DFT results

Within DD-r2SCAN, Cr on Hf's site in monoclinic HfO2 in P21/c (net spin 2 μB at charge 0 and 3 μB at charge -1) (remark: such barriers missed their lab check, and real ones can be far lower) is found to have a classical thermal barrier for electron capture from the 1D configuration-coordinate model, starting charge state 0 of 2.39 eV.
A Hg-for-Si substitution in β-Si3N4 in #176 (net spin moment: 1 μB for charge -1, 0 μB for charge -2) was studied in DD-r2SCAN (remark: from an extrapolated curve; such barriers missed their lab check, and real ones can be far lower), where its Eb,p (classical, CC diagram, q = -2 before capture) equals 1.25 eV.
Within HSE, the O vacancy in monoclinic ZrO2 in #14 (O site in a shell of 3 Zr, mean radius 2.09 Å, charge states +2 and +1 with net moments of 0 μB and 1 μB respectively) (remark: the host also self-traps holes; such barriers missed their lab check, and real ones can be far lower) is found to have an Eb,p (classical, CC diagram, q = +1 before capture) of 1.66 eV and a Marcus hole-capture barrier, q = +1 of 1.47 eV.
Ga on As's site in CuAu-I ordered InGaAs2 in P-4m2 (net spin 0 μB at charge 0 and 1 μB at charge -1) was studied in HISS (remark: such barriers missed their lab check, and real ones can be far lower), where its classical thermal barrier for electron capture from the 1D configuration-coordinate model, starting charge state 0 equals 0.00 eV, its ΔEb for e⁻ capture (Marcus), initial charge state 0 equals 0.00 eV and its Marcus hole-capture barrier, q = -1 equals 0.17 eV.
A C-for-N substitution in 2H-AlN (net spin moment: 0 μB for charge +3, 1 μB for charge +2) was studied in DD-r2SCAN (remark: one charge is never the lowest (negative U); a lower electronic state was found; the spin is unsure; such barriers missed their lab check, and real ones can be far lower), where its Eb,p (classical, CC diagram, q = +2 before capture) equals 0.07 eV and its Marcus hole-capture barrier, q = +2 equals 0.06 eV.
Within DD-r2SCAN, Re on Si's site in alpha-quartz SiO2 in P3221 (net spin 4 μB at charge -1 and 3 μB at charge -2, in a metastable form at charge -2) (remark: the spin is unsure; one vibration describes it poorly; such barriers missed their lab check, and real ones can be far lower) is found to have a classical thermal barrier for electron capture from the 1D configuration-coordinate model, starting charge state -1 of 0.04 eV.
The O vacancy complexed with a Si-for-Ga substitution in InGaZnO4 in #10 (ordered cation arrangement, O site bonded to 1 Ga and 3 In at 2.15 Å on average, net magnetization 0 μB (q = +3), 1 μB (q = +2)) was studied in DD-r2SCAN (remark: one charge is never the lowest (negative U); the pair isn't bound at some charges; from an extrapolated curve; such barriers missed their lab check, and real ones can be far lower), where its classical thermal barrier for electron capture from the 1D configuration-coordinate model, starting charge state +3 equals 0.00 eV, its ΔEb for e⁻ capture (Marcus), initial charge state +3 equals 0.01 eV and its Marcus hole-capture barrier, q = +2 equals 1.46 eV.
Na on Ga's site in wurtzite GaN in P63mc (net spin 1 μB at charge -1 and 0 μB at charge -2) was studied in HISS (remark: such barriers missed their lab check, and real ones can be far lower), where its classical thermal barrier for electron capture from the 1D configuration-coordinate model, starting charge state -1 equals 0.89 eV, its ΔEb for e⁻ capture (Marcus), initial charge state -1 equals 1.00 eV and its Marcus hole-capture barrier, q = -2 equals 0.31 eV.